formula	space group	case	functional	remark	result
Hf2ZrS3Se3	P3m1	As substituting for Se (site 3 of 3), 1 in 12	GGA-PBE	doubtful	net μ_spin per cell 0.302 μ_B; maximum atom-resolved spin moment 0.145 μ_B
YInO3	R32	neutral Y vacancy, 30-atom cell	GGA-PBEsol	-	net μ_spin per cell 2.998 μ_B; maximum atom-resolved spin moment 0.524 μ_B
Sc2AlN3	P-3m1, no. 164	C incorporated on the N sublattice (C(N)) (next to 3 Al and 3 Sc), 1 out of 12	GGA-PBEsol	doubtful	net μ_spin per cell 0.206 μ_B; maximum atom-resolved spin moment 0.048 μ_B
MgZn5S6	P3m1	Ga substituting for Zn (site 4 of 5), 6.67% Ga	GGA-PBEsol	doubtful: the moment doesn't fit the electron count, so bands are partly filled on this k-mesh	net μ_spin per cell 0.875 μ_B; maximum atom-resolved spin moment 0.185 μ_B
wurtzite InN	P63mc	C substituting for N, 25% C	PBE0	doubtful	net μ_spin per cell 0.280 μ_B; maximum atom-resolved spin moment 0.132 μ_B
InGa3TeSe3	P3m1	Cd substituting for In, 1 in 4	optB88-vdW	doubtful: the moment doesn't fit the electron count, so bands are partly filled on this k-mesh	net μ_spin per cell 0.556 μ_B; maximum atom-resolved spin moment 0.096 μ_B
YScInN3	I4mm, no. 107	neutral Sc monovacancy (V(Sc)), 30-atom supercell	r²SCAN	doubtful: the moment doesn't fit the electron count, so bands are partly filled on this k-mesh	net μ_spin per cell 2.556 μ_B; maximum atom-resolved spin moment 0.320 μ_B
Al2B3N5	R3m, no. 160	neutral Al monovacancy (V(Al)) (site 1 of 2), 40-atom supercell	LDA	doubtful: the moment doesn't fit the electron count, so bands are partly filled on this k-mesh	net μ_spin per cell 1.278 μ_B; maximum atom-resolved spin moment 0.383 μ_B
Ti2NbMoN4	P3m1, no. 156	neutral N monovacancy (V(N)) (next to 3 Nb and 3 Ti), 32-atom supercell	GGA-PBEsol	doubtful	net μ_spin per cell 2.262 μ_B
Na3VO4	I-42m	Ti substituting for V, 1 in 4	r²SCAN	-	net μ_spin per cell 1 μ_B; maximum atom-resolved spin moment 0.220 μ_B
lutetium orthoaluminate	R3c, no. 161	neutral Lu monovacancy (V(Lu)), 40-atom supercell	GGA-PBEsol	doubtful	net μ_spin per cell 2.97 μ_B; maximum atom-resolved spin moment 0.334 μ_B
CsLaS2	R-3m	neutral La vacancy, under +2% of biaxial strain in the (0001) plane (on the ordered crystal's own axes), 28-atom cell	r²SCAN	-	net μ_spin per cell 3 μ_B; maximum atom-resolved spin moment 0.328 μ_B